At the PBE+U level, MnNaGeO4 in Cmcm shows a calculated band gap on the k-point mesh, which may exceed the true gap (0 if below 0.1 eV) of 0.00 eV.